Computed values

Compound & Symmetry & System & Functional & Surface energy γ [J/m2] \\
\hline
monoclinic RuNi$_{3}$Si$_{4}$ & Pm, monoclinic & (011) surface plane, without spin polarization & r²SCAN & 1.79 \\